1. In3GaTeSe3 (Pm): DFT (r2SCAN) (remark: doubtful) average electron effective mass 0.27 m₀
2. BeCsAs (P6$_{3}$/mmc, hexagonal): WC average electron effective mass 0.28 m₀